rev-vdW-DF2 gives the elementary step CH<sub>3</sub>CH(CH<sub>3</sub>)OH* → CH<sub>3</sub>CH(CH<sub>2</sub>)OH* + H* on PF<sub>3</sub>-covered Ir(111) with 2.9 preadsorbed PF<sub>3</sub> per nm² (in-plane cell area 1.03 nm²) (remark: this method missed its lab check on clean surfaces' barriers) an activation energy (E<sub>a</sub>) relative to the adsorbed reactant state of 0.70 eV and an E<sub>TS</sub>(covered) − E<sub>TS</sub>(clean), both relative to the gas phase of -0.04 eV.

RPBE//rev-vdW-DF2 predicts that NH<sub>3</sub>* → NH<sub>2</sub>* + H* on Mo(321) precovered with 10.8 F/nm² (in-plane cell area 1.11 nm²) has an activation energy (E<sub>a</sub>) relative to the adsorbed reactant state of 1.25 eV, a reverse barrier height, E<sub>b</sub>,rev, from products at infinite separation on the surface of 1.15 eV and an E<sub>TS</sub>(covered) − E<sub>TS</sub>(clean), both relative to the gas phase of 0.99 eV.